Simulation summary

pristine (001) facet of m-HfO2, reacted TaCl5 (split into Cl4Ta (on Hf and O) and Cl (on Hf)), 0.95 nm⁻² coverage / r2SCAN on r2SCAN+rVV10 geometries (remark: the surface is metastable, as it has a lower form; other products may be lower) / adsorbate-induced vacuum level shift relative to the adsorbate-free surface 0.67 eV
(101) face of alpha-cristobalite SiO2 carrying 4.9 hydroxyls per square nanometre as single silanols, intact adsorbed HNEtMe, 0.61 nm⁻² coverage / r2SCAN on r2SCAN+rVV10 geometries (remark: at best metastable, as a reacted form is lower) / adsorbate-induced vacuum level shift relative to the adsorbate-free surface -0.51 eV